First-principles data

Si (Fd3̄m, No. 227), under uniaxial tension along [100], all other stress components relaxed by RPBE → σ_true at 1% tensile strain 1.22 GPa, σ_true at 2.5% tensile strain 3.12 GPa, σ_true at 5% tensile strain 6.35 GPa, σ_true at 7.5% tensile strain 9.61 GPa, σ_true at 10% tensile strain 12.8 GPa, σ_true at 12.5% tensile strain 15.9 GPa